Q: What does DFT (r2SCAN) give for substitutional silicon on the carbon site (site 1 of 2) in TaNb2C3 (C2/m) (on 1 of 18 sublattice sites)?
A: The substitution energy E_sub is 3.51 eV.

Task: estimate the hybrid DFT (HSE06) result for substitutional thallium on the gallium site (next to 2 Ga, 6 Zn and 4 Zr) in Zr2Zn3Ga3 (Pmmm) (on 1 of 12 sublattice sites).
Answer: substitution energy E_sub 1.19 eV